DFT results

Q: What does MACE-MPA-0 (machine-learned potential) give for Ni₄TiSnO₈ (space group F-43m) (remark: not the ground state; without LO-TO splitting)?
A: The top optical phonon is 649 cm⁻¹.